First-principles data

PET-OMat-S (machine-learned potential) gives Cu4 Ge1 S6 Sn1 in Cm (+3% biaxial (100) strain at constant perpendicular cell length) a lowest zone-center optical phonon frequency (negative if imaginary) of 52.44 cm^-1.

DFT (PBEsol) gives zinc metatitanate (ZnTiO₃) in Pnma a lowest zone-center optical phonon frequency (negative if imaginary) of -93.96 cm^-1, a mean clamped-ion dielectric constant of 7.297 and a static refractive index n(0) averaged over directions of 2.701.